Calculated properties

Calculations on a (121)-oriented surface of InO₆Sr₂Ta in I4/m with r2SCAN yield a surface energy of 1.4 J/m2.